{"formula": "hexagonal Rb₄Na₂AsP", "sg": "P6̄m2", "case": "using the K₄Na₂AsP cell parameters", "xc": "DFT-PBEsol", "calculated minimum direct band gap [eV]": 0.419}
{"formula": "rhombohedral ZnSnCl₆", "sg": "R3̄", "case": "using the CdSnCl₆ cell parameters", "xc": "DFT-PBEsol", "calculated bandgap [eV]": 1.64}
{"formula": "monoclinic In₄Sn", "sg": "C2/m", "case": "-0.75% biaxial strain parallel to (001)", "xc": "DFT-PBEsol", "calculated bandgap [eV]": 0.00}
{"formula": "rhombohedral NbBS", "sg": "R3̄m", "xc": "r2SCAN+D3(BJ)-ATM", "atomic volume [Å3/atom]": 14.1}
{"formula": "PdSn2", "sg": "Fm-3m", "xc": "DFT (LDA)", "compression modulus [GPa]": 101}
{"formula": "Li2ScBS4", "sg": "I-4", "xc": "HSE12s+SOC", "calculated minimum direct band gap [eV]": 3.896}
{"formula": "triclinic V₂Al₂Zn", "sg": "P1̄", "xc": "DFT-PBEsol", "average distance d_avg from Zn to the 12 nearest atoms [Å]": 2.736}
{"formula": "hexagonal Fe₃GaSi₂", "sg": "P6/mmm", "case": "+0.8% biaxial strain parallel to (0001)", "xc": "HSE03", "density of states within about 0.4 eV of the Fermi energy [states/eV per atom]": 0.312, "maximum spin magnetic moment on a single atom [Bohr magnetons]": 2.647, "E_strained − E_unstrained [meV atom⁻¹]": 1.820, "mean in-plane stress (negative in compression) [GPa]": 2.394}
{"formula": "monoclinic Ga₂AlN₂As", "sg": "Cm", "case": "using the Ga₂AlN₂P cell parameters", "xc": "DFT-r2SCAN", "density of states within about 0.2 eV of the Fermi energy [states/eV per atom]": 0.030}
{"formula": "monoclinic Sn₂HfGeP₄", "sg": "Cm", "xc": "DFT-HSE06", "average distance from the P site to the atoms in its nearest-neighbour shell [Å]": 2.515}
{"formula": "tetragonal Ag₂CdPbO₄", "sg": "I4̄2m", "xc": "MACE-MPA-0 (machine-learned potential)", "E_f [eV atom⁻¹]": -0.66}
{"formula": "hexagonal BaTiAs₂", "sg": "P6₃/mmc", "case": "+3.6% biaxial strain parallel to (0001)", "xc": "SevenNet-0 (machine-learned potential)", "lowest optical phonon frequency at Γ (imaginary shown as negative) [cm⁻¹]": 49.91}